DFT results

When an O atom (bonded to 1 In, 1 Ga and 2 Zn at 1.92 to 2.29 Å) in amorphous In-Ga-Zn oxide (In:Ga:Zn = 2:3:1) (defect-free, quenched sample 5) is calculated with r2SCAN with semicore states (remark: such values missed their lab check; a learned potential made the glass), the ¹⁷O C_Q is -2.24 MHz.

We ran HSE06 on r2SCAN geometries on an O atom (bonded to 2 Ga and 1 Zn; 3.17 Å from the defect) at interstitial H (charge -1; as a hydroxyl; nearest metals Zn at 2.3 Å, Ga at 2.5 Å, Ga at 3.1 Å, Zn at 3.4 Å and Ga at 3.4 Å) in a-Ga-Zn-O (cation ratio Ga:Zn = 2:1) (remark: such values missed their lab check; a learned potential made the glass; metals trap two of the electrons) and found that its ¹⁷O C_Q is 5.72 MHz.